Compound	Symmetry	System	Method	Average outward displacement of the defect's nearest neighbors [angstrom]	Maximum change in position of a host atom [angstrom]
trigonal Cd₃S₂Se	P3m1	V_{S}× (site 2 of 2), supercell of 24 atoms	PBE	-0.116	0.746